Computed values

Within DFT-PBEsol, Ga5InSb29 (P3m1) is found to have a volume of 29.4 Å³/atom.

AcLaO3 (P3m1) was studied in r2SCAN+rVV10, where its magnetic moment equals 0.00 μB/atom.

Within hybrid DFT (HSE06), F24Rb14Si4Te3 (R3) is found to have a calculated least direct gap of 3.42 eV and a calculated band gap with spin-orbit coupling of 3.20 eV.

Within r2SCAN+U, CuF6FeRb2 (Fm-3m) is found to have a largest atomic moment of 3.97 μB, a magnetisation of 0.00 T and a lead of parallel spins over the best other order of -10 meV per magnetic atom.

ytterbium digermanate (Yb2Ge2O7) (Fd-3m) was studied in DFT (r2SCAN) (remark: the magnetic order is undecided), where its magnetic moment equals 0.18 μB/atom.

Hf5Co2Ni10 (Imm2) was studied in DFT (r2SCAN), where its volume equals 13.8 Å³/atom.

Within DFT (r2SCAN), O15Ti8 (C2/m) is found to have a formation energy of -3.29 eV/atom. In the lab, O15Ti8 (P-1) shows a formation enthalpy of -7105 kJ/mol (298 K).

Within DFT (r2SCAN), Bi2Gd4O9(0001) surface (P-3m1) is found to have a surface energy of 0.03 J/m2.

Pb3Sn3Se5S (Cm) was studied in hybrid DFT (HSE06), where its calculated least direct gap equals 1.10 eV.

Within DFT (r2SCAN), InSnO2 (R-3m) is found to have a shear modulus of 47 GPa and a Young's modulus of 125 GPa.

Within DFT (r2SCAN), Ti3W (Fm-3m) is found to have a bulk modulus of 153 GPa.

Dilute-limit Cu incorporation in N2SiTi4 (Cmcm) was studied in DFT (r2SCAN), where its heat of solution of Cu equals 0.11 eV, its heat of solution of Cu at saturation equals 0.12 eV, its change of volume by one atom of Cu equals -0.3 Å³ and its excess of the heat at saturation over that from the element equals 0.01 eV.